Computed values

compound & space group & system & method & IP [eV] \\
\hline
B$_{3}$NP$_{2}$(100) slab & Imm2 & 6.0 Å thick & r2SCAN & 5.78 \\